With r2SCAN, we obtain for tetragonal Co4Ni3 [I4/mmm, no. 139] a DOS within ~0.2 eV of EF of 0.840 states/eV per atom, a spin polarisation near the Fermi level of -66.40 %, a Voigt–Reuss–Hill shear modulus of 107.5 GPa, a polycrystalline Young's modulus (Hill) of 276.6 GPa, an elastic stiffness constant C11 of 402.6 GPa and an elastic stiffness constant C12 of 87.66 GPa.
Calculations on tetragonal LaAg2SbO2Se2 [P4mm, no. 99] with r2SCAN yield a calculated direct band gap of 0.603 eV.
With HSE06, we obtain for Y2Zr2O7 [Fd-3m] (+2.4% uniaxial strain along [001]) a calculated direct band gap of 4.467 eV, a total energy per atom referenced to zero strain of 6.078 meV atom⁻¹ and a uniaxial stress σ (positive in tension) of 6.478 GPa.
Calculations on monoclinic Si2H2Cl4 [P21/c, no. 14] with r²SCAN+D3(BJ) (remark: doubtful) yield a harmonic mean of the directional hole effective masses of 5.833 m₀.